First-principles data

According to HSE06 on r2SCAN geometries, an O atom (bonded to 2 In and 1 Ga; 3.00 Å from the defect) at an O vacancy (charge 0; the missing O was bonded to 1 In and 1 Ga; nearest metals In at 1.6 Å, Ga at 1.6 Å, In at 3.2 Å, Zn at 3.6 Å and Ga at 3.8 Å) in low-density amorphous InGaZnO₄ (4.75 g/cm³) (remark: such values missed their lab check; a learned potential made the glass) has an oxygen-17 quadrupolar coupling C_Q of -4.57 MHz.

At the HSE06-D3(BJ)//r2SCAN+rVV10 with a CCSD(T) cluster correction level, the etch step (*CH2)SiF2(CH3) + HCl(g) → *CH3 + SiClF2(CH3)(g) (HCl breaking the last Si-C back bond) on α-cristobalite SiO₂(101) at a single-silanol coverage of 4.9 groups/nm² (A_cell = 1.63 nm²) (remark: r2SCAN+rVV10 missed its lab check on barriers) shows an intrinsic activation barrier (referenced to the adsorbed reactants) of 2.06 eV, a ΔE‡ measured from the separated reactants of 1.61 eV and a transition-state energy relative to the adsorbed products of 2.61 eV.

At the r2SCAN+rVV10//rev-vdW-DF2 level, the surface reaction COOH_ads → CO₂_ads + H_ads on single-crystal Ru(10-15) (remark: the same calculation in rev-vdW-DF2 missed its lab check) shows an ETS − EIS, with the adsorbed reactant as initial state of 0.75 eV.